DFT results

Q: What does r2SCAN+rVV10 give for Al (100)/AlO₂H (100)?
A: The shortest distance across is 2.88 Å and the interface dipole is 0.466 eV.

Q: What does r2SCAN+rVV10 give for Fm-3m LaS(100) on Pnma Sb2S3(100)?
A: The shortest distance across is 2.71 Å and the interface dipole is -2.49 eV.

Task: estimate the r2SCAN+rVV10 result for Nb₃B₄ (001)/AlSb (110).
Answer: shortest distance across 2.50 Å and interface dipole -0.346 eV

Task: estimate the r2SCAN+rVV10 result for Cu (111)/BiSe₂ (100).
Answer: shortest distance across 2.40 Å and interface dipole -0.106 eV

Q: What does r2SCAN+rVV10 give for Ni₃Se₂ (011̄2)/Ba₃W₂O₉ (011̄2)?
A: The shortest distance across is 1.98 Å and the interface dipole is 0.555 eV.

Task: estimate the r2SCAN+rVV10 result for CoSi (100)/BiF₃ (010).
Answer: shortest distance across 1.72 Å and interface dipole -0.652 eV

Q: What does r2SCAN+rVV10 give for P63/mmc BaAgP(0001) on Fd-3m Si(111)?
A: The shortest distance across is 3.26 Å.

Q: What does r2SCAN+rVV10 give for Li (110)/YFeO₃ (100)?
A: The shortest distance across is 1.77 Å and the interface dipole is -0.795 eV.

Q: What does r2SCAN+rVV10 give for Co₂MnGa (100)/Ba₂ZnN₂ (001)?
A: The shortest distance across is 3.41 Å and the interface dipole is 2.70 eV.

Task: estimate the r2SCAN+rVV10 result for Fm-3m Ag(111) on R-3m B6As(0001).
Answer: shortest distance across 2.18 Å and interface dipole -0.730 eV

Q: What does r2SCAN+rVV10 give for Fm-3m VN(100) on Pm-3m RbCaF3(100)?
A: The shortest distance across is 2.28 Å and the interface dipole is 1.79 eV.

Task: estimate the r2SCAN+rVV10 result for ZrB₁₂ (111)/cubic HfO₂ (111), fit 3.
Answer: shortest distance across 1.47 Å and interface dipole 1.62 eV

Task: estimate the r2SCAN+rVV10 result for Zr (0001)/ScAl₃C₃ (101̄0).
Answer: shortest distance across 2.44 Å and interface dipole 0.724 eV

Q: What does r2SCAN+rVV10 give for Nb (110)/LaScO₃ (001), fit 2?
A: The shortest distance across is 2.20 Å and the interface dipole is 2.01 eV.

Q: What does r2SCAN+rVV10 give for ThTe (100)/MoSe₂ (0001)?
A: The shortest distance across is 2.84 Å and the interface dipole is -0.727 eV.

Q: What does r2SCAN+rVV10 give for VRh₃ (100)/Bi₂TeO₆ (010)?
A: The shortest distance across is 1.73 Å and the interface dipole is -0.526 eV.

Task: estimate the r2SCAN+rVV10 result for Ti₂AlN (0001)/GaGeTe (0001).
Answer: shortest distance across 2.65 Å and interface dipole 0.657 eV

Task: estimate the r2SCAN+rVV10 result for Au (111)/ZnAs (010), fit 2.
Answer: shortest distance across 2.52 Å and interface dipole 0.627 eV

Q: What does r2SCAN+rVV10 give for Sm (0001)/rhombohedral MoS₂ (0001)?
A: The shortest distance across is 2.77 Å and the interface dipole is -1.49 eV.

Task: estimate the r2SCAN+rVV10 result for cubic ZnS (110)/B₆As (101̄1).
Answer: shortest distance across 1.93 Å and interface dipole -1.22 eV

Q: What does r2SCAN+rVV10 give for Nd₂O₂Se (0001)/Si (111), fit 2?
A: The shortest distance across is 1.69 Å.

Task: estimate the r2SCAN+rVV10 result for Mg (101̄0)/Ge₂ON₂ (010).
Answer: shortest distance across 2.04 Å and interface dipole -0.886 eV

Task: estimate the r2SCAN+rVV10 result for Al (100)/FeP₂ (101).
Answer: shortest distance across 2.36 Å and interface dipole -0.231 eV

Task: estimate the r2SCAN+rVV10 result for tetragonal YSi₂ (001)/BeO (101̄0).
Answer: shortest distance across 2.06 Å and interface dipole 0.865 eV